Calculated properties

Task: estimate the LAK on r2SCAN geometries result for a Ga atom (bonded to 5 O; 2.51 Å from the defect) at interstitial H (charge -1; as a hydroxyl; nearest metals Zn at 2.5 Å, Ga at 2.5 Å, Zn at 2.6 Å, Ga at 2.8 Å and Ga at 3.0 Å) in amorphous Ga-Zn-O with Ga:Zn = 5:1 (remark: such values missed their lab check; a learned potential made the glass; metals trap two of the electrons).
Answer: gallium-71 quadrupolar coupling C_Q 25.1 MHz